Simulation summary

Task: estimate the harmonic transition-state theory on r²SCAN+rVV10//rev-vdW-DF2 result for CH3NH2(ads) → CH3(ads) + NH2(ads) on Al3Ta(110) with Al termination (remark: the same calculation in rev-vdW-DF2 missed its lab check on barriers).
Answer: log10 of the forward rate constant in s⁻¹ (200 °C) -4.2, log10 of the forward rate constant in s⁻¹ (300 °C) -1.0, log10 of the forward rate constant in s⁻¹ (400 °C) 1.4, log10 of the backward rate constant in s⁻¹ (300 °C, per site at unit coverages) -9.7 and log10 of the reaction probability per collision from the gas (300 °C) -7.7

Task: estimate the rev-vdW-DF2 result for the reaction cyclo[C(C(C)(CH3))CCC(CH)CHCH]* → cyclo[C(C(C)(CH3))CCC(C)CHCH]* + H* on Ru(0001) (remark: this method missed its lab check).
Answer: activation barrier from the adsorbed reactant 0.55 eV

Task: estimate the HSE06 ΔSCF on r²SCAN geometries result for a Ga atom (neighbours O at 1.87, 1.88 and 1.92 Å; H at 1.54 Å; nearest metal In at 2.93 Å; 1.54 Å from the defect) at an O vacancy holding two H (charge 0; as two H on metals; the missing O was bonded to 1 In and 2 Ga; nearest metals Ga at 1.9 Å, In at 2.4 Å, In at 3.1 Å, Ga at 3.3 Å and Ga at 3.4 Å) in amorphous In-Ga-O with In:Ga = 1:2 (remark: not checked against measurements; a learned potential made the glass; includes a lasting rearrangement of the glass).
Answer: core-level Ga 2p binding-energy shift (relative to its element's mean in the defect-free film) -0.38 eV

Task: estimate the rev-vdW-DF2 result for Se_S defect in a free-standing 1T-HfS2 monolayer.
Answer: most stable charge with Fermi level in mid gap 0.00 e

Q: What does transition-state theory on ωB97M(2)//PBE0-D3(BJ) give for the gas-phase reaction SiH2(NMe2)2 + NH3 → SiH(NH2)(NMe2)2 + H2 (remark: not checked against measurements; the barrier from the reactants' complex may be much higher)?
A: The log10 of the rate per molecule in s⁻¹ under 100 Pa of the co-reactant (200 °C) is -14.8, the log10 of the rate per molecule in s⁻¹ under 100 Pa of the co-reactant (300 °C) is -11.9 and the log10 of the rate per molecule in s⁻¹ under 100 Pa of the co-reactant (400 °C) is -9.9.

Q: What does LDA give for Gd/F co-substituted polar orthorhombic ZrO2, Gd at 3.12% of the cation sublattice and F at 1.56% of the anion sublattice (zero external stress, random alloy modelled by one Zr31GdO63F SQS)?
A: The mean static permittivity (at fixed strain) is 24.4, the static permittivity along the long axis a (at fixed strain) is 21.1, the static permittivity along b (at fixed strain) is 26.5 and the static permittivity along the polar axis c (at fixed strain) is 25.6.

Task: estimate the rev-vdW-DF2 result for the reaction Ir(EtCp)(chd)* → Ir(chd)* + (EtCp)* on Ir(111) (chd: 1,3-cyclohexadiene) (remark: this method puts whole depositions too far uphill).
Answer: reaction energy (each species adsorbed separately) -2.90 eV

Task: estimate the r²SCAN+rVV10 result for the etch step (*N)3SiF + HF(g) → (*N)2SiF2 + *NH (HF breaking the Si-N back bond) on amorphous Si3N4 surface with 4.3 F/nm² and 4.3 NH/nm² (reacting Si: initial d(Si-F) = 1.58 Å, d(Si-N) = 1.73, 1.77, 1.80 Å, 1.80 Å bond broken, 1.16 nm² supercell) (remark: not checked against measurements; one patch of a glass that a learned potential made; one site of one small amorphous model; the surface is metastable, as it has a lower form).
Answer: adsorption energy before reaction (negative if bound) -0.50 eV